[r²SCAN on HSE06 geometries] β-Si3N4 (P63/m), Zn on Si's site, charge -1, spin 1/2, about Cs symmetry, nucleus: Si with 4 N at 1.73 to 1.74 Å, 3.34 Å from the atom with the most spin, mean of 2 alike: Voronoi spin population of the atom = 0.000 electrons
[PBEsol on HSE06 geometries] diamond cubic Si (Fd-3m), N on Si's site next to interstitial O, charge 0, spin 1/2, about C1 symmetry, nucleus: Si with 4 Si at 2.35 to 2.36 Å, 3.72 Å from the atom with the most spin: Voronoi spin population of the atom = 0.035 electrons
[r²SCAN on HSE06 geometries] 4H-SiC, N substituting for C adjacent to O substituting for C, 4H polytype, charge 0, spin 1/2, on the hexagonal site of C and the quasi-cubic site of C, about Cs symmetry, nucleus: C with 4 Si at 1.86 to 1.89 Å, 4.46 Å from the atom with the most spin, mean of 2 alike (remark: this charge is never the stable one): Voronoi spin population of the atom = 0.009 electrons
[r²SCAN on HSE06 geometries] m-HfO2, C substituting for O adjacent to F substituting for O, charge +2, spin 1/2, on the O site with 3 Hf at a mean 2.08 Å and the O site with 3 Hf at a mean 2.08 Å, about C1 symmetry, nucleus: O with 3 Hf at 2.05 to 2.13 Å, 2.77 Å from the atom with the most spin: Voronoi spin population of the atom = 0.027 electrons
[PBEsol on HSE06 geometries] quartz (SiO2) (P3_221, trigonal), B substituting for Si adjacent to P substituting for Si, charge -1, spin 1/2, about C1 symmetry, nucleus: Si with 4 O at 1.60 to 1.63 Å, 3.13 Å from the atom with the most spin (remark: this charge is never the stable one): Voronoi spin population of the atom = 0.011 electrons